Calculated properties

ordered Ta0.5Nb0.5AsP (space group No. 8); PET-OMat-S (machine-learned potential); formation energy from the elements -0.52 eV/atom
SrMg2FeH8(10-10) slab (space group No. 164), 7.8 Å slab; MACE-MPA-0 (machine-learned potential); surface formation energy 0.60 J/m2
BiSb3Te6 (space group No. 6), two-dimensional crystal, 1L; HSEsol; CBM depth below vacuum 4.25 eV
PbSbS2Br (space group No. 12), P_S defect (4-fold site), 1 in every 12 substituted; PBE+D3 (remark: doubtful: it includes the strain energy of another functional's geometry); energy of substitution 1.72 eV
wurtzite magnesium selenide (space group No. 186); PET-MAD-S 1.6 (machine-learned potential); mean atomic volume 26.4 Å³/atom
GaAl2Sb3(11-20) slab (space group No. 156), 6.5 Å slab; r2SCAN meta-GGA; CBM depth below vacuum 4.77 eV
ordered ScTa0.5Nb0.5O4(001) slab (space group No. 71), 3.4 Å slab; r2SCAN meta-GGA; ionisation energy 6.65 eV
cubic scandium nitride, neutral H_i defect, 32 atoms per supercell; DFT (PBE); maximum host-atom displacement Δr_max 0.128 Å